Calculated properties

Formula & Space group & Method & Magnetic moment per atom [μB/atom] \\
\hline
TlAgCd2Se4 & Cm & r2SCAN+rVV10 & 0.00 \\